First-principles data

According to BEEF-vdW, HfZrO (hafnium zirconium oxide) (#156) has an electronic DOS in a window of about ±0.4 eV centered on the Fermi energy of 0.298 states/eV per atom.
According to r²SCAN+rVV10, an Y_Zr center in intermetallic Zr2MoFe3 (#166) (1 in every 12 substituted) has an electronic DOS in a window of about ±0.4 eV centered on the Fermi energy of 0.706 states/eV per atom, a total magnetic moment per cell of 0.078 Bohr magnetons and a maximum site-projected spin moment of 2.525 Bohr magnetons.
At the optB88-vdW level, a Cu_Au center (next to 7 Al) in intermetallic CoAu3Al6 (#156) (1 in every 12 substituted) shows an electronic DOS in a window of about ±0.4 eV centered on the Fermi energy of 0.239 states/eV per atom.
At the BEEF-vdW level, a neutral Ru vacancy in TaRuCo2 (I4/mmm) (32-atom cell) shows an electronic DOS in a window of about ±0.4 eV centered on the Fermi energy of 1.189 states/eV per atom.
At the r²SCAN+rVV10 level, a neutral Te_As center in ZnPd7As2Te2 (#139) (supercell size: 24 atoms) shows an electronic DOS in a window of about ±0.4 eV centered on the Fermi energy of 0.385 states/eV per atom.
At the DFT (PBEsol) level, intermetallic GdLuTi4Ir4 (#65) shows an electronic DOS in a window of about ±0.4 eV centered on the Fermi energy of 0.919 states/eV per atom, a spin polarisation of the electronic states near the Fermi level of -6.18 %, a shear modulus (VRH average) of 35.96 GPa, a VRH Young's modulus of 100.3 GPa, a frequency of the highest optical mode at Γ in the computed cell of 348.6 cm^-1 and a maximum site-projected spin moment of 7.101 Bohr magnetons.
According to r²SCAN+SOC, intermetallic Pt6NbAl8 (#162) (long dopant–dopant distance) has an electronic DOS in a window of about ±0.4 eV centered on the Fermi energy of 0.291 states/eV per atom.
At the DFT (PBEsol) level, a Re_Si center in TaSi2 (tantalum silicide) (#151) (1 in every 18 substituted) shows an electronic DOS in a window of about ±0.4 eV centered on the Fermi energy of 0.364 states/eV per atom.
At the rev-vdW-DF2 level, a neutral Mo_S center (site 3 of 6) in MoTaS3Se (#156) (supercell size: 36 atoms) shows an electronic DOS in a window of about ±0.4 eV centered on the Fermi energy of 0.416 states/eV per atom.
At the hybrid DFT (HSE06) level, Bi substituting for Ge (next to 1 C) in Ge2Si3C5 (P1) (1 in 8) shows an electronic DOS in a window of about ±0.4 eV centered on the Fermi energy of 0.113 states/eV per atom.
At the LDA (VWN) level, an In_Sb center in Sc6Sb2P (#189) (25% In doping) shows an electronic DOS in a window of about ±0.4 eV centered on the Fermi energy of 1.268 states/eV per atom.
At the DFT (PBEsol) level, intermetallic Ca2AgPdZn (#15) shows an electronic DOS in a window of about ±0.4 eV centered on the Fermi energy of 0.488 states/eV per atom and a ΔE_mix vs. Immm Ca2Pd2Zn and Immm Ca2Ag2Zn of 4.511 meV/atom.
According to hybrid DFT (HSE06), a P_Ge center (site 3 of 10) in Ge10Si5C (#6) (1 in every 20 substituted) has an electronic DOS in a window of about ±0.4 eV centered on the Fermi energy of 0.091 states/eV per atom.
At the DFT-LDA level, intermetallic AgGa2Al5 (#12) shows an electronic DOS in a window of about ±0.4 eV centered on the Fermi energy of 0.356 states/eV per atom.
At the optB88-vdW level, S substituting for P in Pd2SnP (Pnma) (1 in 8) shows an electronic DOS in a window of about ±0.4 eV centered on the Fermi energy of 0.333 states/eV per atom.
According to DFT (r2SCAN), a freestanding sheet of TiNbMoS6 (titanium niobium molybdenum sulfide) (remark: doubtful: the average over energy may be far from the value at the Fermi level itself, and can even change the other way) has an electronic DOS in a window of about ±0.4 eV centered on the Fermi energy of 0.603 states/eV per atom.
According to DFT-LDA, Y6Se2S3 (P-1) has an electronic DOS in a window of about ±0.4 eV centered on the Fermi energy of 0.601 states/eV per atom.
At the DFT (r2SCAN) level, a Zn_V center in A15 PdV3 (8.33% Zn doping) shows an electronic DOS in a window of about ±0.4 eV centered on the Fermi energy of 1.020 states/eV per atom.
At the hybrid DFT (HSE06) level, V substituting for Nb (7-fold site) in Nb5Se4 (I4/m) (1 in 15) shows an electronic DOS in a window of about ±0.4 eV centered on the Fermi energy of 0.415 states/eV per atom.
At the rMS-RPBEl level, a Bi_Sb center in Cu2CaSb2O4Se2 (#12) (1 in every 8 substituted) shows an electronic DOS in a window of about ±0.4 eV centered on the Fermi energy of 0.351 states/eV per atom.
According to HSEsol, a neutral H_i center in AgCuSnTe3 (silver copper tin telluride) (#11) (supercell size: 24 atoms) has an electronic DOS in a window of about ±0.4 eV centered on the Fermi energy of 0.302 states/eV per atom.
According to BEEF-vdW, intermetallic TiNbV4 (#216) has an electronic DOS in a window of about ±0.4 eV centered on the Fermi energy of 1.668 states/eV per atom.
At the hybrid DFT (HSE06) level, a N_S center in CuY6Se3S2 (#12) (1 in every 8 substituted) shows an electronic DOS in a window of about ±0.4 eV centered on the Fermi energy of 0.332 states/eV per atom.
At the hybrid DFT (HSE06) level, intermetallic MgYPd2 (#123) shows an electronic DOS in a window of about ±0.4 eV centered on the Fermi energy of 0.337 states/eV per atom.
According to DFT (r2SCAN), a neutral Au-on-Mn antisite in MnAu5Al (P4/mmm) (28-atom cell) has an electronic DOS in a window of about ±0.4 eV centered on the Fermi energy of 0.293 states/eV per atom, a spin polarisation of the electronic states near the Fermi level of -2.27 %, a total magnetic moment per cell of 4.601 Bohr magnetons and a maximum site-projected spin moment of 4.522 Bohr magnetons.
At the optPBE-vdW level, intermetallic Pt2AuCu9 (#123) shows an electronic DOS in a window of about ±0.4 eV centered on the Fermi energy of 0.322 states/eV per atom.
At the DFT (r2SCAN) level, a neutral H_i center in intermetallic CrPt6Au (#123) (supercell size: 32 atoms) shows an electronic DOS in a window of about ±0.4 eV centered on the Fermi energy of 1.003 states/eV per atom, a spin polarisation of the electronic states near the Fermi level of 26.74 %, a total magnetic moment per cell of 11.18 Bohr magnetons and a maximum site-projected spin moment of 2.927 Bohr magnetons.
At the GFN1-xTB (tight binding) level, Pt4HfSe9Te (#156) shows an electronic DOS in a window of about ±0.4 eV centered on the Fermi energy of 0.398 states/eV per atom.
According to r²SCAN+D3(BJ)-ATM, a neutral Zr interstitial in Zr2Ir3PtSi4 (P-4m2) (30-atom cell) has an electronic DOS in a window of about ±0.4 eV centered on the Fermi energy of 0.358 states/eV per atom.
According to DFT-LDA, a vanadium-for-niobium substitution in TaNbC (tantalum niobium carbide) (#156) (25% V doping) has an electronic DOS in a window of about ±0.4 eV centered on the Fermi energy of 0.436 states/eV per atom.
According to r²SCAN+D3(BJ), a H_O center in La3SnO2 (lanthanum tin oxide) (#139) (1 in every 10 substituted) has an electronic DOS in a window of about ±0.4 eV centered on the Fermi energy of 0.454 states/eV per atom.
According to r²SCAN+D3(BJ), intermetallic LaAu9Bi2 (#12) has an electronic DOS in a window of about ±0.4 eV centered on the Fermi energy of 0.409 states/eV per atom.